{"compound": "NaOH·3H2O", "space_group": "Pc", "method": "r2SCAN", "ΔE_f [eV/atom]": -1.14}